the aqueous cleavage of the Si-O bond of Si(OH)3-OSO2OH (a cluster model of SiO2 in sulfuric acid) by OH⁻ (3 further explicit waters, etchant at 1 mol/L, associative path) was studied in r2SCAN-D4/SMD//B3LYP-D4 (remark: this method missed its lab check), where its overall free-energy barrier ΔG‡ (25 °C, largest climb from the reactants or any earlier minimum) equals 40.5 kJ mol⁻¹ and its log10 of the pseudo-first-order Eyring rate constant per bond in s⁻¹ at 25 °C and 1 mol/L etchant equals 5.7.